Computed values

| Crystal | Space group | System | Functional | Result |
|---|---|---|---|---|
| tetragonal ordered BaZr0.5Hf0.5O3 | P4/mmm | neutral barium self-interstitial, 30-atom supercell | PBEsol | maximum host-atom displacement Δr_max 0.616 Å |
| monoclinic LiMg2Sn | Cm | (010) surface, 6.7 Å thick film | LDA | calculated E_gap 0.00 eV |